Computed values

crystal & symmetry & method & compression modulus [GPa] \\
\hline
Cu₃Ag₅ & #107 & HSE & 99 \\
BaAgGa6 & P4/mmm & r²SCAN & 60 \\